Ti3Ru8Al5 [I4mm], Zn substituting for Al (site 1 of 5), 1 in 10
functional: PET-OMAD-S (machine-learned potential)
substitution energy: 1.69 eV

AlB2-type vanadium diboride, Ni dopant on a vanadium site, 1/8 substitution
functional: LAK
remark: doubtful: it includes the strain energy of another functional's geometry
substitution energy: 3.04 eV